When NbRhGe in F-43m (+1.5% uniaxial strain along [110], other dimensions held) is calculated with r2SCAN, the average nearest-neighbor distance ⟨dNN⟩ is 2.577 Å, the shortest Ge nearest-neighbour distance is 2.578 Å and the longest Ge bond length in the first coordination shell is 2.593 Å. When tetragonal ordered HgSe0.25Te0.75 in I-42m (on the lattice of Cd4SeTe3) is calculated with r2SCAN, the average nearest-neighbor distance ⟨dNN⟩ is 2.743 Å and the mean Hg-site bond distance (CN = 4) is 2.794 Å.